First-principles data

r²SCAN gives Fr2PtH2 (I4/mmm) a calculated band gap of 1.6 eV.
HISS gives Y3Rh2NiIn3 (P-62m) a calculated band gap of 0.0 eV.